We ran DFT (r2SCAN) on Sr2Rh3ZnSn4 (space group P-4m2) and found that its modulus of the zinc nuclear quadrupole coupling e²Qq/h is 1.61 MHz and its highest-frequency Zn NQR line is 0.483 MHz. When As2 N2 Th3 (space group C2/m) is calculated with DFT (r2SCAN), the modulus of the nitrogen nuclear quadrupole coupling e²Qq/h is 0.346 MHz and the highest-frequency N NQR line is 0.326 MHz. When Al1 B1 Ba1 O4 (space group Cm) is calculated with DFT (r2SCAN), the modulus of the aluminum nuclear quadrupole coupling e²Qq/h is 0.899 MHz, the highest-frequency Al NQR line is 0.250 MHz, the EFG Vzz (B) is 0.057 ×10²¹ V/m², the quadrupole asymmetry parameter for boron is 0.39, the modulus of the boron nuclear quadrupole coupling e²Qq/h is 0.056 MHz and the highest-frequency B NQR line is 0.029 MHz. When Ba4 Bi3 Fe1 O12 (space group Im-3m) is calculated with r2SCAN+U, the modulus of the bismuth nuclear quadrupole coupling e²Qq/h is 20.6 MHz, the highest-frequency Bi NQR line is 3.44 MHz and the EFG Vzz (Fe) is 0.00 ×10²¹ V/m². When Eu1 O8 Rb1 S2 (space group C2/c) is calculated with DFT (r2SCAN), the modulus of the sulfur nuclear quadrupole coupling e²Qq/h is 1.04 MHz and the highest-frequency S NQR line is 0.523 MHz. We ran DFT (r2SCAN) on Ca2Pd2Sn (space group Fdd2) and found that its modulus of the palladium nuclear quadrupole coupling e²Qq/h is 184 MHz, its highest-frequency Pd NQR line is 50.8 MHz, its EFG Vzz (Sn) is 2.73 ×10²¹ V/m² and its quadrupole asymmetry parameter for tin is 0.85. When Cu2 Nd1 O2 Pr1 S2 (space group P4mm) is calculated with DFT (r2SCAN), the modulus of the oxygen nuclear quadrupole coupling e²Qq/h is 0.764 MHz and the highest-frequency O NQR line is 0.228 MHz. We ran DFT (r2SCAN) on Co3 Mn1 Sc1 Zr1 (space group R3m) and found that its modulus of the zirconium nuclear quadrupole coupling e²Qq/h is 9.91 MHz, its highest-frequency Zr NQR line is 2.97 MHz, its EFG Vzz (Mn) is -4.00 ×10²¹ V/m², its quadrupole asymmetry parameter for manganese is 0.00, its modulus of the manganese nuclear quadrupole coupling e²Qq/h is 31.9 MHz and its highest-frequency Mn NQR line is 9.58 MHz.